First-principles data

- Sc2InTe (R-3m, no. 166): RPA@r²SCAN formation energy -0.75 eV/atom